According to HSE06, interstitial C near the interface of Al2O3 on 4H-SiC(0001) (1.7 Å into the amorphous Al2O3 from interface 2, the C face, (000-1), of 4H-SiC against Al2O3, bonded to 1 Al + 2 O at charge 0, bonded to 2 Al + 1 O at charge -4) (remark: one site in one model; one charge is only metastable; the glass itself may hold the carrier; includes a wider rearrangement of the stack; involves a charge that breaks a bond of the interface's own; the defect moves or rebonds away from this site; not converged with the cell's size; this method missed its lab check) has a transition level above valence band of 4H-SiC (-2/-3) of 3.21 eV, a transition level below conduction band of 4H-SiC (-2/-3) of -0.07 eV, a transition level above valence band of amorphous Al2O3 (-2/-3) of 5.50 eV and a transition level below conduction band of amorphous Al2O3 (-2/-3) of -0.06 eV.
According to TASK, C at an interstitial site near the interface between (1-100)-oriented 4H-SiC and its SiO2 overlayer (6.2 Å deep in the 4H-SiC at interface 2, +2 charge state bonded to 1 C + 2 Si, -2 charge state bonded to 4 Si) (remark: one site in one model; the same calculation in HSE06 missed its lab check) has a transition level above valence band of 4H-SiC (+2/+1) of 0.67 eV and a transition level above valence band of 4H-SiC (+1/0) of 1.28 eV.